According to HSE06, MgLaSn [P63/mmc] has a bulk modulus of 54 GPa.